Calculated properties

We ran GGA-PBEsol on the (100) surface of Ca2CuFeO3Se (P4/nmm) (5.7 Å film) and found that its density of states within about 0.2 eV of the Fermi energy is 0.321 states/eV per atom and its largest on-site spin moment is 3.348 μ_B.
When the (110) surface of Ti3Co5Al2 (P4/mmm) (8.2 Å film) is calculated with r2SCAN+rVV10 (remark: doubtful), the density of states within about 0.2 eV of the Fermi energy is 0.518 states/eV per atom, the spin polarization around the Fermi energy is 11.28 % and the largest on-site spin moment is 1.333 μ_B.
When the (110) surface of Pd7Au3 (C2/m, monoclinic) (slab thickness = 7.6 Å) is calculated with r2SCAN meta-GGA, the density of states within about 0.2 eV of the Fermi energy is 1.400 states/eV per atom.
We ran optPBE-vdW on LaRhNiSnAs (P4/nmm) and found that its density of states within about 0.2 eV of the Fermi energy is 0.624 states/eV per atom.
We ran r2SCAN-L on a nanosheet of Sc2PTe2 (R-3m, rhombohedral) (2-layer) and found that its density of states within about 0.2 eV of the Fermi energy is 0.501 states/eV per atom.
When Ti2PS2 (R-3m, rhombohedral) is calculated with optB88-vdW, the density of states within about 0.2 eV of the Fermi energy is 0.496 states/eV per atom.
When the (010) surface of Zr2ZnSi (Amm2, orthorhombic) (slab thickness = 3.8 Å) is calculated with r2SCAN+D3(BJ), the density of states within about 0.2 eV of the Fermi energy is 0.838 states/eV per atom.
When the (10-10) surface of Zr6VGa2 (P-62m, hexagonal) (slab thickness = 13.0 Å) is calculated with GGA-PBEsol, the density of states within about 0.2 eV of the Fermi energy is 1.095 states/eV per atom.
When the (110) surface of Nb4Ru5Co (C2/m, monoclinic) (slab thickness = 11.9 Å) is calculated with GGA-PBEsol, the density of states within about 0.2 eV of the Fermi energy is 0.810 states/eV per atom.
We ran GGA-PBEsol on the (010) surface of TaNiP (Pnma, orthorhombic) (slab thickness = 7.1 Å) and found that its density of states within about 0.2 eV of the Fermi energy is 0.623 states/eV per atom.
When the (110) surface of Ag3CuAl3 (I4mm, tetragonal) (slab thickness = 8.4 Å) is calculated with HISS, the density of states within about 0.2 eV of the Fermi energy is 0.226 states/eV per atom.
We ran HSE06 hybrid DFT on the (111) surface of WIr3 (Pm-3m, cubic) (slab thickness = 8.9 Å) and found that its density of states within about 0.2 eV of the Fermi energy is 0.430 states/eV per atom.